- ScHfZnAl [P4mm]: DFT-r2SCAN bulk modulus K 101 GPa
- Ru5ZnAl6 intermetallic [Immm]: DFT-r2SCAN bulk modulus K 197 GPa
- CuSb2F12 [P-1]: r²SCAN+rVV10 bulk modulus K 29 GPa
- barium strontium calcium fluoride BaSr2Ca2F10 [I4/mmm]: DFT-r2SCAN bulk modulus K 76 GPa
- CaRhGe [P4/nmm]: DFT-r2SCAN bulk modulus K 75 GPa
- Mg2HfFeRh4 [P4/mmm]: DFT-r2SCAN bulk modulus K 171 GPa
- strontium palladium platinum silicide SrPdPt2Si2 [P-3m1]: DFT-r2SCAN bulk modulus K 115 GPa
- SrMgAu2Ga2 intermetallic [P-3m1]: DFT-r2SCAN bulk modulus K 71 GPa
- Rb2U(PO4)2 [P-3]: r²SCAN+U bulk modulus K 32 GPa
- cesium cadmium phosphide CsCd4P3 [P4/mmm]: r²SCAN+rVV10 bulk modulus K 36 GPa
- C28H24CoN18 [P-1]: r²SCAN+rVV10 bulk modulus K 17 GPa
- BaMg2Ga intermetallic [Cmcm]: DFT-r2SCAN bulk modulus K 29 GPa
- La4NbN5 [I4]: DFT-r2SCAN bulk modulus K 122 GPa
- barium copper oxide BaCu2O3 [Cmmm]: DFT-r2SCAN bulk modulus K 98 GPa
- ScRh2Si2 [I4/mmm]: DFT-r2SCAN bulk modulus K 177 GPa
- aluminum titanium nitride AlTi3N4 [Pm-3m]: DFT-r2SCAN bulk modulus K 287 GPa
- MgIn2F8 [C2/m]: DFT-r2SCAN bulk modulus K 82 GPa
- palladium platinum silver antimonide PdPtAgSb [F-43m]: DFT-r2SCAN bulk modulus K 147 GPa
- titanium niobium fluoride TiNbF6 [I4/mmm]: r²SCAN+U bulk modulus K 94 GPa
- Cu3CrTe3S [R3m]: DFT-r2SCAN bulk modulus K 34 GPa
- V8Ga2Al intermetallic [C2/m]: DFT-r2SCAN bulk modulus K 144 GPa
- Sc8Al2Sn intermetallic [C2/m]: DFT-r2SCAN bulk modulus K 68 GPa
- zirconium gallium carbide Zr6Ga2C [P2_1/c]: DFT-r2SCAN bulk modulus K 107 GPa
- YNi(SO4)(OH)3 [Pnma]: r²SCAN+U bulk modulus K 81 GPa